Simulation summary

substitutional Se replacing the dangling-bond N of the Ga3 back-bonded site near a Si₃N₄–polar GaN interface, in the GaN, 1.1 Å away from interface 2 with Si₃N₄, nitrogen face (000-1) by TASK (remark: one site in one model; the defect moves or rebonds away from this site; its depth differs with its charge; the same calculation in HSE06 missed its lab check) -> (+2/0) charge transition level above the VBM of GaN 0.86 eV